First-principles data

Calculations on K2CaCdSb2 (space group P-4m2) with HSE yield a lattice constant a of 4.996 Å, a lattice constant c of 8.422 Å, a density of 3.746 g/cm³, a mean distance to the nearest neighbour of 3.262 Å and a mean distance from Sb to its 4 nearest neighbours of 3.064 Å.